First-principles data

Al4P3As (R3m), +4.5% shear strain between [1-100] and [0001] | BLYP | directional harmonic mean hole mass ⟨1/mh*⟩⁻¹: 0.338 m_0 | elastic strain energy: 6.119 meV per atom | shear stress: 1.946 GPa